Simulation summary

Calculations on PtMoS4 [C2/m] (on the lattice of PtMoSe4) with rev-vdW-DF2 yield a computed bandgap energy of 0.00 eV.

With DFT-r2SCAN, we obtain for orthorhombic SnAl₂GaIrSc₃Ge [Ima2, no. 46] a computed bandgap energy of 0.00 eV.

Calculations on M'-LuTaO4 [P2/c] (-2% biaxial strain in the (100) plane) with DFT-HSE06 yield a computed bandgap energy of 5.59 eV.

Calculations on rhombohedral CoMo [R3̄m, no. 166] with DFT-HSE06 (remark: not the ground state) yield a computed bandgap energy of 0.00 eV.

With DFT-r2SCAN, we obtain for trigonal BiLi₂RbCs₃As [P3m1, no. 156] a computed bandgap energy of 0.34 eV.

Calculations on orthorhombic ordered Ba₀.₅Ca₀.₅Al₂Se₂Te₂ [C222, no. 21] (ε_[010] = +1.5%, uniaxial) with DFT-HSE06 yield a computed bandgap energy of 2.87 eV.

With SCAN+rVV10, we obtain for Cs4ZnCdSb2H2 [Pm] (+0.5% uniaxial strain along [001]) a computed bandgap energy of 1.38 eV.

With DFT-HSE06, we obtain for trigonal Fe₆BN₂ [P3̄1m, no. 162] (external pressure of 15 GPa) a computed bandgap energy of 0.00 eV.